formula  symmetry  system  method  remark  result
Cr⁻ production from gas-phase CrF by electron attachment with F atom loss  -  -  CCSD(T)//ωB97X-D3(BJ)  not checked against measurements  0 K thermochemical threshold energy 4.41 eV
the reaction AlBr2Cl* → AlBr2* + Cl* on Al-terminated γ-TiAl(110)  -  -  rev-vdW-DF2  -  Al-Cl bond length in the transition state (breaking bond) 3.13 angstrom; magnitude of the TS imaginary frequency with the slab atoms held fixed 63 cm-1; net atomic Bader charges summed over the adsorbate in the transition state -1.53 e; ZPVE correction to the forward barrier height -0.01 eV
the reaction CH2C(O)CHC(CH2)O* + O* → CH2C(O)CHC(CH)O* + OH* on Mo(321)  -  -  harmonic transition-state theory on rev-vdW-DF2  this method missed its lab check on barriers  log10(kf/s⁻¹) at 200 °C, per site at unit coverages 0.8; log10(kf/s⁻¹) at 300 °C, per site at unit coverages 3.0; log10(kf/s⁻¹) at 400 °C, per site at unit coverages 4.5; log10(k_rev/s⁻¹) at 300 °C, per site at unit coverages 2.9
Y on Hf's site in a stack of monoclinic HfO2(001) between Ti3AlC(001) electrodes  -  2.9 Å from the electrode's outer plane at interface 1, at a site bonded to 6 O, 7.5×10¹³ per cm²  HSE06 hybrid DFT  one site in one model; run without spin  defect-to-electrode electron transfer (Bader charge analysis) -0.13; yttrium Bader charge 2.20 e
methylated a-SiO2 (SiOCH model) with 2.8 Si-CH3 and 1.4 OH per nm²  -  trimethylamine adsorbed, 1.45 nm² of surface per supercell  HSE06-D3(BJ)//r2SCAN+rVV10  not checked against measurements; one patch of a glass that a learned potential made; the slab may have a lower form  adsorption energy for molecular (undissociated) adsorption, negative if favourable -0.83 eV
amorphous indium gallium zinc oxide with an atomic ratio of In:Ga:Zn = 1:1:4  -  Zn atom (neighbours O at 1.89, 1.95 and 1.99 Å; nearest metal Zn at 2.89 Å; 1.95 Å from the defect) at an O vacancy (charge +1; the missing O was bonded to 1 In and 3 Zn; nearest metals Zn at 1.7 Å, Zn at 1.9 Å, In at 2.1 Å, Zn at 2.5 Å and Ga at 3.6 Å)  LAK on r2SCAN geometries  not checked against measurements; a learned potential made the glass; it may ionize in a larger cell; the isotropic part lacks core polarization; this form is never the stable one in HSE06  A_iso(⁶⁷Zn) 78.0 MHz; smallest-magnitude principal value of the ⁶⁷Zn hyperfine tensor 71.0 MHz; intermediate-magnitude ⁶⁷Zn A-tensor principal component 74.0 MHz; largest-magnitude principal value of the ⁶⁷Zn hyperfine tensor 90.0 MHz
Ru(0001) with one hcp-bound O atom per four top-layer Ru atoms (2×2 periodicity)  -  surface Ru atom (bonded to H and 9 Ru; 1.2 Å below the adsorbate-free surface's top heavy atom; one of 2 alike) beside intact adsorbed Ta(NMe2)5, adsorption density 0.99 nm⁻²  r2SCAN+rVV10  -  d(Ru–H) 1.97 angstrom; d_min(Ru–Ru) 2.57 angstrom; d_max(Ru–Ru) 2.71 angstrom
the gas-phase dissociative ionization e⁻ + TeO2(OH) → TeO(OH)⁺ + O + 2 e⁻  -  -  B2GP-PLYP-D3(BJ)//ωB97X-D3(BJ)  not checked against measurements  0 K thermochemical threshold energy 11.00 eV
Si2W  I4/mmm  freestanding [001]-oriented nanowire, 0.77 nm in diameter,, 27 atoms per unit cell, composition W9Si18, T = 300 K, transport along the wire axis, projected onto atomic spheres  r2SCAN meta-GGA  magnetic here, unlike the bulk, perhaps spuriously; not relaxed again in its lowest spin state; another spin state competes; the k-mesh may miscount a channel  relative contribution of under-coordinated atoms to the ballistic conductance 93.0 %
pristine (100) surface of TiN  -  reaction C4H9S* → C4H8 + SH* at a full inhibitor layer of butanethiol (bound by BuSH → C4H9S* + ½ H2; 5.6 per nm²), 1.78 nm² of surface per supercell  RPBE//r2SCAN+rVV10  r2SCAN+rVV10 missed its lab check on layers' densities and losses  reaction barrier 2.67 eV; largest on-path barrier, referenced to a local minimum along the path 2.68 eV; ΔE_rxn to the adsorbed products 0.05 eV; ΔE_rxn (separated products) -0.67 eV; byproduct desorption energy, E_des -0.72 eV
InSb  F-43m  intrinsic stacking fault on (111), under 2% compressive biaxial strain in the plane, repeated every 54 Å  r2SCAN meta-GGA  not checked against measurements  calculated Eg without the fault 0.110 eV
BCl3 adsorbed on the clean α-Al2O3(0001) surface  -  0.73 intact molecules per nm²  ωB97M-V//r2SCAN+rVV10  not checked against measurements; at best metastable, as a reacted form is lower in r2SCAN+rVV10; a bond of the surface opens  adsorption energy E_ads (negative = exothermic) -2.09 eV
wurtzite AlN  P63mc  vacancy of N, charge 0, spin 1/2, about Cs symmetry, nucleus: N with 4 Al at 1.88 to 1.90 Å, 4.82 Å from the atom with the most spin, mean of 2 alike  HSE06 hybrid DFT  -  isotropic part of the nitrogen-14 hyperfine tensor 15.0 MHz; b(¹⁴N) in A∥ = a + 2b 1.56 MHz; ¹⁴N nuclear quadrupole coupling constant 0.18 MHz; asymmetry of the EFG tensor 0.86; Voronoi spin population of the atom 0.037 electrons; integrated s spin density inside the atomic PAW sphere 0.005 electrons
gas-phase reaction B(iPr)3 → BH(iPr)2 + propene  -  -  transition-state theory on ωB97M(2)//PBE0-D3(BJ)  not checked against measurements  log10 k∞ (s⁻¹) at 200 °C -2.2; log10 k∞ (s⁻¹) at 300 °C 0.4; log10 k∞ (s⁻¹) at 400 °C 2.3
clean GaAs(110)  -  reaction Be (adatom) + Ga (top layer) → Be (top layer) + Ga (adatom) (an adatom's exchange into the top layer), 1.35 nm² cell  rev-vdW-DF2//r2SCAN+rVV10  not checked against measurements  ΔE_rxn -0.93 eV
Ir  Fm-3m  Cu_Ir + C_i defect complex, supercell of 108 sites, pair distance 3.36 Å, 3 shared host neighbours, C with 6 neighbouring Ir  RPBE on rescaled r2SCAN geometries  not checked against measurements  binding energy Eb (positive values indicate an attractive interaction) 0.227 eV
H-terminated Ge(100)-(2×1) (one H per dimer atom)  -  band of the antisymmetric deformation of CH3 bonded to N (12 modes per cell) at the reacting site after the step Ge-H* + Hf(NMe2)4 → Ge-Hf(NMe2)3* + HNMe2, computational cell 1.3 nm² in area  r2SCAN+rVV10  not checked against measurements; this method's intensities are noisy on Si and Ge, and weak ones by twofold or more; the product may have lower forms  IR intensity per cell from the dynamic dipole normal to the surface 19 km/mol
protonolysis reaction ZnCl2(g) + H2O2(g) → Zn(OOH)Cl(g) + HCl(g)  -  -  ωB97M-V//ωB97X-D3(BJ)  -  ΔrH(298 K) 89.8 kJ mol⁻¹; ΔG_rxn (100 °C, 1 bar) 85.3 kJ mol⁻¹; ΔG_rxn (200 °C, 1 bar) 84.0 kJ mol⁻¹; ΔG_rxn (300 °C, 1 bar) 82.6 kJ mol⁻¹; ΔG_rxn (400 °C, 1 bar) 81.1 kJ mol⁻¹
surface reaction BHCl2_ads → BCl2_ads + H_ads on single-crystal W(110)  -  -  harmonic transition-state theory on rev-vdW-DF2  this method missed its lab check on barriers  log10 of the forward rate coefficient in s⁻¹ at 200 °C 9.3; log10 of the forward rate coefficient in s⁻¹ at 300 °C 10.1; log10 of the forward rate coefficient in s⁻¹ at 400 °C 10.7; log10(k_rev/s⁻¹) at 300 °C, per site at unit coverages 9.9; log10 of the reaction probability per gas-surface collision at 300 °C 0.0
a-InGaZnO4 (cooling rate 270 K/ps)  -  In atom (neighbours O at 2.06, 2.10, 2.15, 2.19 and 2.21 Å; nearest metal Ga at 2.99 Å; 2.48 Å from the defect) at an O vacancy (charge +1; the missing O was bonded to 1 In, 1 Ga and 1 Zn; nearest metals Zn at 1.7 Å, Ga at 2.1 Å, In at 2.5 Å, Ga at 3.2 Å and Ga at 3.5 Å)  LAK on r2SCAN geometries  a learned potential made the glass; this form is never the stable one in HSE06  local s spin magnetization inside the PAW sphere 0.001 electrons; np↑ − np↓ within the atomic PAW sphere 0.004 electrons; local d spin magnetization in the PAW sphere 0.006 electrons
gas-phase reaction Ru(C6H6)(tmm) → Ru(tmm) + C6H6  -  tmm: trimethylenemethane  CCSD(T)//PBE0-D3(BJ)  not checked against measurements  ΔrH(298 K) 317.1 kJ mol⁻¹
process Al(Me-amd)(CH3)2_ad → Al(Me-amd)(CH3)_ad + CH3_ad on the Al/Co-terminated CoAl(110) slab  -  Me-amd: N,N'-dimethylacetamidinate  harmonic transition-state theory on rev-vdW-DF2  this method missed its lab check on barriers; a bond is so stretched that an adsorbate may be little more than its pieces  log10 of the forward rate coefficient in s⁻¹ at 200 °C 10.1; log10 of the forward rate coefficient in s⁻¹ at 300 °C 10.7; log10 of the forward rate coefficient in s⁻¹ at 400 °C 11.1
amorphous indium gallium zinc oxide with an atomic ratio of In:Ga:Zn = 1:3:6  -  O atom (bonded to 2 Ga and 1 Zn at 1.82 to 1.95 Å), quenched structure 4, no defects  HSE06 on r2SCAN geometries  such values missed their lab check; a learned potential made the glass  NQCC C_Q for ¹⁷O 5.86 MHz
dissociative electron attachment to gas-phase GaH(OH) yielding H⁻ and Ga(OH)  -  -  r2SCAN-D4//ωB97X-D3(BJ)  not checked against measurements  0 K thermochemical threshold energy 0.53 eV